DFT results

We ran HSE06 on r²SCAN+rVV10 geometries on a freestanding (001)-oriented tetragonal HfO2 (P42/nmc) thin film with a thickness of 6 cation layers (indexed with a = 3.6 Å, b = 3.6 Å, c = 5.2 Å, coverage of 2 NH3 per 25 Å² on each surface) (remark: not checked against measurements; it may have no barrier to the lower form; only metastable) and found that its surface energy (mean of both faces, relative to the crystal and free NH3 at 0 K) is 0.66 J/m2, its energy measured from the monoclinic (P21/c) bulk and a reservoir of free NH3 at 0 K is 328.0 meV per cation and its energy of adsorption on the initially bare film, per NH3 (negative when energetically favoured) is -0.535 eV. When a free-standing (101) slab of polar orthorhombic (Pca21) ZrO2 with 8 cation layers (polar axis along c, 1 H2O adsorbed on each surface and 1 H⁺ transferred from the positive to the negative surface per 37 Å² cell) is calculated with LDA on r²SCAN+rVV10 geometries (remark: not checked against measurements), the surface energy (mean of both faces, relative to the crystal and free H2O at 0 K) is 0.89 J/m2, the energy measured from the monoclinic (P21/c) bulk and a reservoir of free H2O at 0 K is 297.1 meV per cation, the polymorph energy of the bulk from which the slab was cut, measured from the monoclinic (P21/c) bulk is 40.1 meV per cation and the cumulative H2O adsorption energy per cell on the initially bare film (negative if energetically favoured) is -5.251 eV. When a free-standing (011) film of 8 cation layers cut from monoclinic (P21/c) Hf0.5Zr0.5O2 (Hf and Zr in alternate planes, with 1 × (O replaced by 2 F) on each face per 38 Å² cell) is calculated with PBEsol on r²SCAN+rVV10 geometries (remark: not checked against measurements), the surface energy (mean of both faces, relative to the crystal and free HF and H2O at 0 K) is 0.25 J/m2, the E_form referenced to monoclinic P21/c bulk and free molecular HF and H2O at 0 K is 73.0 meV per cation, the reaction energy ΔE_r of the pristine film with HF, releasing H2O, per O replaced by 2 F (negative if favourable) is -3.074 eV and the size of the vacuum-level shift from one face to the other is 0.03 eV.